DFT results

When Hf at the Fe position (HfFe) in FePt3 in P4/mmm, No. 123 (1/8 substitution) is calculated with r2SCAN meta-GGA, the lattice constant a is 3.911 angstrom, the cell parameter along the c axis is 3.881 angstrom, the average bond length at the dopant site (12 nearest neighbors) is 2.787 angstrom and the relative change in volume per atom is 1.335 %.

In experiments on CdS (P63mc), a = 4.15 Å (hP4) and the density is 4.82 g/cm³ (hexagonal, 298 K). When wurtzite CdS is calculated with HSE06 hybrid DFT, the lattice constant a is 4.177 angstrom, the cell parameter along the c axis is 6.785 angstrom, the crystal density is 4.681 g/cm^3, the mean NN distance is 2.552 angstrom and the average distance from S to its 4 nearest neighbors is 2.553 angstrom.